Calculated properties

1. LaTa$_2$W$_2$O$_{11}$ClF (#11): r2SCAN+D4 E$_f$ -2.81 eV/atom
2. YCoGe (#129): DFT (r2SCAN) E$_f$ -0.65 eV/atom
3. Sr$_6$Pb$_2$O (#225): DFT (r2SCAN) E$_f$ -1.09 eV/atom
4. Ga$_5$TiO$_9$F (#12): rev-vdW-DF2 E$_f$ -2.21 eV/atom
5. MoO$_3$ (molybdic oxide) (#5): DFT (r2SCAN) E$_f$ -2.00 eV/atom [observed: MoO3 (orthorhombic MoO3 type, Pnma): formation enthalpy -180.3 kcal/mol (298 K)]
6. GaAlO$_3$ (#33): hybrid DFT (HSE06) E$_f$ -2.54 eV/atom
7. Sr$_2$CaONF (#44): DFT (r2SCAN) E$_f$ -2.40 eV/atom
8. Ag11ScRuO4(PO4)3 (P1): DFT (r2SCAN) E$_f$ -1.24 eV/atom
9. CsTh$_2$As$_3$ (#164): r2SCAN+rVV10 E$_f$ -1.32 eV/atom
10. Ca$_7$Ge$_2$S$_6$ (#166): r2SCAN+rVV10 E$_f$ -2.10 eV/atom
11. GdTe (gadolinium monotelluride) (#225): DFT (r2SCAN) E$_f$ -1.56 eV/atom
12. CoPtP (#31): DFT (r2SCAN) E$_f$ -0.45 eV/atom